{"compound": "β-phase Ga2O3 (C2/m) doped on Ga sites to Nb/(Nb + Ga) = 2.5 at.% (9.5×10²⁰ Nb atoms/cm³)", "system": "neutral dopant in a periodic supercell, site coordinated by 6 O, undoped r2SCAN lattice parameters, Cs site symmetry, without SOC", "method": "TASK on r²SCAN geometries", "remark": "not checked against measurements; its carriers are neither clearly free nor bound", "mean energy of the third-lowest majority-spin Nb d level in the conduction band (above the valence band edge) [eV]": 5.20, "bottom of the third-lowest majority-spin Nb d level in the conduction band (above the valence band edge) [eV]": 5.19, "top of the third-lowest majority-spin Nb d level in the conduction band (above the valence band edge) [eV]": 5.21, "filling of the third-lowest majority-spin Nb d level in the conduction band [%]": 0.0, "share on Nb of the third-lowest majority-spin Nb d level in the conduction band [%]": 81}